Computed values

formula & space group & method & result \\
\hline
cubic InPo & Fm-3m, #225 & r2SCAN+rVV10 & calculated band gap 0.0 eV \\
cubic Li2PdPb & F-43m, #216 & r2SCAN & formation energy per atom -0.5 eV/atom \\
cubic Cs3NbO4 & I-43m, #217 & PBEsol & V/N 25 A^3/atom \\
trigonal MnNiSbAs & P3m1, #156 & r2SCAN & mass per unit volume 7.38 g/cm^3; energy above the convex hull of competing phases 103 meV/atom; atomisation energy per atom 3.57 eV/atom; electronic DOS g(EF) 0.48 per eV per atom \\
orthorhombic NaGe2N3 & Cmc2_1, #36 & r2SCAN & εs 9 \\
cubic TiV2Re & Fm-3m, #225 & r2SCAN & formation energy per atom -0.2 eV/atom \\
trigonal GeBr2 & P-3, #147 & HSE06 & calculated band gap 3.1 eV \\
filled skutterudite BaRu4Sb12 & - & r2SCAN & mass per unit volume 8.06 g/cm^3; energy above the convex hull of competing phases -25 meV/atom; atomisation energy per atom 3.79 eV/atom; electronic DOS g(EF) 0.38 per eV per atom \\